1. Ag2HgGeTeS3 in Cm: HSE06 with spin-orbit coupling where it matters, averaged at 300 K, over all directions ⟨mh*⟩ (HSE06) 0.77 m0
2. Sm2W3Si4 in P2_1/c: r2SCAN meta-GGA mean formation energy of a set of vacancies 1.95 eV
3. MgScGaO4 in R3m: r2SCAN meta-GGA calculated band-gap energy 3.94 eV
4. cuprokalininite (CuCr2S4): r2SCAN meta-GGA calculated band-gap energy 0.00 eV [lab value: band gap 0 eV (spinel, metallic, no gap)]
5. Nb4PTe4 in Pbam, nonmagnetic calculation: r2SCAN+rVV10 mass density 6.46 g cm⁻³, energy of cohesion 5.24 eV atom⁻¹, density of states at the Fermi energy 0.302 per eV per atom
6. (100) CaCu6In6 surface in Immm: r2SCAN meta-GGA vacuum work function 4.04 eV
7. Ca2Pd2Bi in Fdd2: r2SCAN meta-GGA volume 23.9 Å3/atom
8. NaTa2N3 in P-3m1: r2SCAN meta-GGA volume 11.5 Å3/atom
9. bilayer ruthenate Ca3Ru2O7: r2SCAN+U calculated minimum direct energy gap 1.60 eV
10. BaAu2Zn3 in C2/m, compare: structure: PBEsol against the same structure relaxed again PBEsol energy relative to the lower-energy structure in its trial report 48 meV/atom
11. NiC2O4 in P21/c: HSE06 hybrid DFT calculated minimum direct energy gap 5.31 eV, mass density 3.44 g cm⁻³, formation energy with respect to competing phases 85 meV/atom
12. MgGeAs2 in I-42d: r2SCAN meta-GGA mass density 4.16 g cm⁻³, formation energy with respect to competing phases 7 meV/atom, energy of cohesion 3.19 eV atom⁻¹
13. YTi4N5 in R-3m: r2SCAN meta-GGA volume 10.3 Å3/atom
14. Li2In2SiS6 in Cc: r2SCAN+rVV10 mass density 3.22 g cm⁻³, formation energy with respect to competing phases -16 meV/atom, energy of cohesion 3.92 eV atom⁻¹ [lab value: density 3.203 g/cm³ (monoclinic, from X-ray cell)]
15. TiBe8Si7As4P12 in P1: HSE06 hybrid DFT calculated electronic band gap Eg with SOC included 1.69 eV, mass density 2.96 g cm⁻³, formation energy with respect to competing phases 65 meV/atom
16. Re4As5S4 in F-43m: r2SCAN meta-GGA volume 18.9 Å3/atom